Computed values

Compound	Space group	Method	Remark	Result	measured
TcRe2B	Cmcm, orthorhombic	DFT-r2SCAN	-	density 16.34 g/cm³; energy above competing phases -3 meV/atom; cohesive energy 7.14 eV/atom; states at Fermi level 0.59 per eV per atom	-
InPd2Mg2	P4/mbm, tetragonal	PBEsol, quasi-harmonic to first order	-	mean linear thermal expansion at 300 K by PBEsol 16.8 10⁻⁶/K; mean linear thermal expansion from 300 to 1000 K by PBEsol 17.4 10⁻⁶/K; mean Grüneisen parameter at 300 K by PBEsol 1.77	-
Ga2LaSr2N3	I4/mmm, tetragonal	DFT-r2SCAN	-	formation energy -0.90 eV per atom	-
Ag4I3Br	Pm-3m, cubic	DFT-HSE06	-	calculated band gap 1.43 eV	-
WTiZnO6	R3, rhombohedral	DFT-r2SCAN	-	formation energy -2.44 eV per atom	-
Ho2AlGe2	P4/mbm	DFT-r2SCAN	-	formation energy -0.80 eV per atom	-
LaCI	C2/m, monoclinic	DFT-r2SCAN	-	net magnetic moment 0.00 μB per atom	-
ZnP2S3	P3, trigonal	r2SCAN+rVV10 with independent particles and HSE06's gap, where absorption reaches 1 per μm	by direct transitions alone, 0.43 eV above the indirect gap	photon energy at which absorption reaches 1 per μm 3.72 eV	-
Mn2SeS	R-3m, rhombohedral	DFT-r2SCAN	-	formation energy -0.98 eV per atom	-
CuK2Br3	Pnma, orthorhombic	r2SCAN+rVV10	-	formation energy -1.43 eV per atom	-
NbLi2NaSe4	P-1, triclinic	r2SCAN+rVV10	-	volume 21.7 Å³ per atom	-
TaO5As	Cc, monoclinic	DFT-r2SCAN	-	density 5.87 g/cm³; energy above competing phases -46 meV/atom; cohesive energy 5.79 eV/atom	-
Nb3Ti6LiO20	Cmm2, orthorhombic	r2SCAN with independent particles and HSE06's gap	-	electronic permittivity by independent particles 5.66; Abbe number 17.4; spread of the onset of absorption between polarisations 0.11 eV; absorption coefficient at 589 nm 0.00 per μm	-
scheelite-type ZrGeO4	-	r2SCAN+rVV10	-	mean electron effective mass 1.22 electron masses	-
YLiRb2Br6	I4/m, tetragonal	DFT-r2SCAN	-	density 3.79 g/cm³; energy above competing phases -2 meV/atom; cohesive energy 3.56 eV/atom	YLiRb2Br6 (phase not stated): density 3.8 g/cm³ (Ce-doped)
MgS	R3m, rhombohedral	DFT-r2SCAN	-	net magnetic moment 0.00 μB per atom	-